Simulation summary

NiS$_3$SnZr in Cmcm / r2SCAN+rVV10 / NN Ni–S separation 2.26 Å / NN Zr–S separation 2.54 Å / NN Ni–Sn separation 2.74 Å